Formula	System	Method	Remark	N 1s core-level shift with respect to N bound to 3 H atoms in gaseous NH3 [eV]
(0001)-oriented β-Si3N4 with surface concentrations of 6.0 × 10¹⁴ NH2/cm² and 6.0 × 10¹⁴ NH/cm²	N atom (in NH; bonded to H, and to N and Si of the surface) of reacted NH (turned into H3N2 (with NH2 from the slab, on Si)), adsorbate coverage of 0.67 per nm²	HSE06 ΔSCF on r2SCAN+rVV10 geometries	not checked against measurements; other products may be lower	-2.79